Computed values

With HSE12s, we obtain for a (101̄1) slab of Ru₆Pt (R3̄m, No. 166) (t_film = 9.3 Å) a work function of 4.64 eV.
Calculations on a neutral Cu vacancy (site 1 of 3) in Sr2Cu4GaSn3 (P-4m2) (30-atom cell) with DFT-HSE06 yield a density of states within about 0.4 eV of the Fermi level of 0.382 states/eV per atom.
With DFT (LDA), we obtain for a neutral B interstitial in NiGeP3 (Cc) (30-atom cell) a density of states within about 0.4 eV of the Fermi level of 0.313 states/eV per atom.
With DFT-r2SCAN, we obtain for LaBiO₄ (I4₁/a, No. 88) a formation energy of -2.20 eV per atom.
With DFT-r2SCAN, we obtain for Cd substituting for Ta (3-fold site) in Ba5Ta4O15 (P-3m1) (1 in 4) a lattice constant a of 5.807 Å, a lattice constant c of 12.08 Å, a mean distance from the doped site to its 3 nearest neighbours of 2.259 Å and a change in volume per atom of 2.237 %.
Calculations on a (110) slab of ScAgZn₂ (Fm3̄m, No. 225) (t_film = 18.0 Å) with DFT-HSE06 yield a work function of 3.90 eV.
With AM05, we obtain for HfPt₂Si₂ (I4/mmm, No. 139) a density of states within about 0.4 eV of the Fermi level of 0.516 states/eV per atom.
Calculations on a (100) slab of Sc₂Cu₂Zn (P4/mbm, No. 127) (t_film = 10.5 Å) with DFT-PBEsol yield a density of states within about 0.2 eV of the Fermi level of 0.850 states/eV per atom.